DFT results

- BaS3 (barium trisulfide) in Aea2, orthorhombic, +1.2% strain applied along the [010] axis: DFT-LDA ΔE vs. the undeformed cell 0.425 meV/atom, applied uniaxial stress (σ > 0 for tension) 0.489 GPa
- 4H-ZnS in P63mc, +2.4% uniaxial strain along [11-20], other dimensions held: Stillinger-Weber (force field) ΔE vs. the undeformed cell 3.574 meV/atom, applied uniaxial stress (σ > 0 for tension) 2.447 GPa
- rock-salt calcium oxide, +0.8% strain applied along the [110] axis: DFT-LDA ΔE vs. the undeformed cell 0.531 meV/atom, applied uniaxial stress (σ > 0 for tension) 1.630 GPa
- ZnGa2SiAs4 in I-42m, tetragonal, ε_biax = -1% in the (100) plane: GGA-PBEsol ΔE vs. the undeformed cell 1.648 meV/atom, mean biaxial stress (tension positive) -1.216 GPa
- AlB4N5 in Imm2, orthorhombic, +2% equibiaxial strain in (001), other strain components zero: r2SCAN meta-GGA ΔE vs. the undeformed cell 12.56 meV/atom, mean biaxial stress (tension positive) 15.06 GPa
- Be2Hg2ZnS5 in I-4m2, -1.2% uniaxial strain along [110]: GGA-PBEsol ΔE vs. the undeformed cell 0.487 meV/atom, applied uniaxial stress (σ > 0 for tension) -0.670 GPa
- B4 magnesium selenide, +2.4% equibiaxial strain in (10-10), other strain components zero: SOGGA11 ΔE vs. the undeformed cell 7.517 meV/atom, mean biaxial stress (tension positive) 1.835 GPa
- Mg8Cu2AlZn in P422, +1% uniaxial strain along [001]: SevenNet-l3i5 (machine-learned potential) ΔE vs. the undeformed cell 0.367 meV/atom, applied uniaxial stress (σ > 0 for tension) 0.595 GPa
- BeZn4S3Te2 in R3m, rhombohedral, ε_biax = +1% in the (10-10) plane: GGA-PBEsol ΔE vs. the undeformed cell 1.588 meV/atom, mean biaxial stress (tension positive) 1.172 GPa
- Zr3TiO8 in P-43m, cubic, ε_biax = +1.6% in the (001) plane: SevenNet-l3i5 (machine-learned potential) ΔE vs. the undeformed cell 6.202 meV/atom, mean biaxial stress (tension positive) 5.433 GPa
- CsHO in Cmc21, orthorhombic, ε_biax = -3% in the (001) plane: DFT-LDA ΔE vs. the undeformed cell 4.828 meV/atom, mean biaxial stress (tension positive) -1.625 GPa
- KRbMg3GeP4 in P2, +2.4% uniaxial strain along [001], other dimensions held: GGA-PBEsol ΔE vs. the undeformed cell 1.432 meV/atom, applied uniaxial stress (σ > 0 for tension) 0.752 GPa
- BaSr2CaO4 in Cmmm, orthorhombic, ε_biax = -2.4% in the (001) plane: r2SCAN meta-GGA ΔE vs. the undeformed cell 11.61 meV/atom, mean biaxial stress (tension positive) -4.614 GPa
- IrIn6 in P4/mmm, -3% biaxial strain in the (110) plane: HSE06 hybrid DFT (remark: doubtful) ΔE vs. the undeformed cell 13.63 meV/atom
- Zn2SSe in P-4m2, +2.4% biaxial strain in the (001) plane, other dimensions held: GGA-PBEsol ΔE vs. the undeformed cell 11.04 meV/atom, mean biaxial stress (tension positive) 3.378 GPa
- α-cristobalite germanium dioxide, ε_biax = +2% in the (110) plane: r2SCAN+D3(BJ)-ATM ΔE vs. the undeformed cell 1.593 meV/atom, mean biaxial stress (tension positive) 0.877 GPa
- Nb2MoO8 in P1, triclinic, ε_biax = +2.4% in the (001) plane: r2SCAN meta-GGA ΔE vs. the undeformed cell 9.201 meV/atom, mean biaxial stress (tension positive) 4.048 GPa
- layered hexagonal MgMoN2, ε_biax = -3% in the (10-10) plane: GGA-PBEsol ΔE vs. the undeformed cell 34.46 meV/atom, mean biaxial stress (tension positive) -19.76 GPa
- KNaTiF6 in P312, trigonal, ε_biax = +1% in the (10-10) plane: r2SCAN meta-GGA ΔE vs. the undeformed cell 0.354 meV/atom, mean biaxial stress (tension positive) 0.345 GPa
- rock-salt sodium bromide in Fm-3m, cubic, +2.25% shear deformation between [110] and [001]: DFT-LDA ΔE vs. the undeformed cell 0.422 meV/atom, shear stress σ_s 0.245 GPa
- Mg2La2Pd in I4/mmm, tetragonal, ε_biax = +1.5% in the (001) plane: PET-MAD-S 1.6 (machine-learned potential) ΔE vs. the undeformed cell 1.604 meV/atom, mean biaxial stress (tension positive) 0.652 GPa
- ZnAlAsS in R3m, rhombohedral, ε_biax = +1% in the (10-10) plane: r2SCAN meta-GGA ΔE vs. the undeformed cell 1.942 meV/atom, mean biaxial stress (tension positive) 1.446 GPa
- InAl2P3 in I-4m2, tetragonal, +2% strain applied along the [001] axis: GGA-PBEsol ΔE vs. the undeformed cell 1.954 meV/atom, applied uniaxial stress (σ > 0 for tension) 1.483 GPa
- hexagonal yttrium oxide in P-3m1, trigonal, +2.4% equibiaxial strain in (0001), other strain components zero: GGA-PBEsol ΔE vs. the undeformed cell 17.74 meV/atom, mean biaxial stress (tension positive) 8.714 GPa